Q: What does PET-OMAD-S (machine-learned potential) give for Cd5Pb3S2Se2Te4 (#69) (remark: doubtful: the cell and its end members may not have kept one structure)?
A: The enthalpy of mixing ΔH_mix from the Pmmm end members Pb4SSeTe2 and Cd4SSeTe2 is 39.66 meV per atom.